Computed values

formula  symmetry  theory  result
PdV4S8  P63/mmc  r²SCAN  Pd 4d partial density of states at the Fermi level per eV per Pd atom 0.90; V 3d partial density of states at the Fermi level per eV per V atom 0.81; S 3p partial density of states at the Fermi level per eV per S atom 0.19
Ti2MoNi  Fm-3m  r²SCAN  Ti 3d partial density of states at the Fermi level per eV per Ti atom 0.41; Mo 4d partial density of states at the Fermi level per eV per Mo atom 0.23; Ni 3d partial density of states at the Fermi level per eV per Ni atom 0.56
Ba2Mg12Au7  P-6  r²SCAN  Ba 5d partial density of states at the Fermi level per eV per Ba atom 1.00; Au 5d partial density of states at the Fermi level per eV per Au atom 0.046
O3 Sr1 Ta1  P4/mbm  r²SCAN  Sr 4d partial density of states at the Fermi level per eV per Sr atom 0.069; Ta 5d partial density of states at the Fermi level per eV per Ta atom 0.94; O 2p partial density of states at the Fermi level per eV per O atom 0.049
Ir1 W1 Zn1  P4/nmm  r²SCAN  W 5d partial density of states at the Fermi level per eV per W atom 0.49; Ir 5d partial density of states at the Fermi level per eV per Ir atom 0.24; Zn 3d partial density of states at the Fermi level per eV per Zn atom 0.005
Al1 Y2  Cmcm  r²SCAN  Y 4d partial density of states at the Fermi level per eV per Y atom 0.85; Al 3p partial density of states at the Fermi level per eV per Al atom 0.42
Mn3Co3Ga2  Pmmm  r²SCAN  Mn 3d partial density of states at the Fermi level per eV per Mn atom 0.58; Co 3d partial density of states at the Fermi level per eV per Co atom 0.49; Ga 4s partial density of states at the Fermi level per eV per Ga atom 0.018; Ga 4p partial density of states at the Fermi level per eV per Ga atom 0.29
Co1 Mo2  I4/mcm  r²SCAN  Mo 4d partial density of states at the Fermi level per eV per Mo atom 0.87; Co 3d partial density of states at the Fermi level per eV per Co atom 0.75
Cu1 Te3  R-3m  r2SCAN+rVV10  Cu 3d partial density of states at the Fermi level per eV per Cu atom 0.13; Te 5s partial density of states at the Fermi level per eV per Te atom 0.026; Te 5p partial density of states at the Fermi level per eV per Te atom 0.54
V1 W1  Cmmm  r²SCAN  V 3d partial density of states at the Fermi level per eV per V atom 1.19; W 5d partial density of states at the Fermi level per eV per W atom 0.41
S2 Se1 Tl4  Cmcm  r2SCAN+rVV10  Tl 6s partial density of states at the Fermi level per eV per Tl atom 0.012; Tl 6p partial density of states at the Fermi level per eV per Tl atom 0.006; Se 4p partial density of states at the Fermi level per eV per Se atom 0.039; S 3p partial density of states at the Fermi level per eV per S atom 0.022
Ba3 In4 Sr7  C2/m  r²SCAN  Ba 5d partial density of states at the Fermi level per eV per Ba atom 0.46; Sr 4d partial density of states at the Fermi level per eV per Sr atom 0.42; In 5s partial density of states at the Fermi level per eV per In atom 0.008; In 5p partial density of states at the Fermi level per eV per In atom 1.09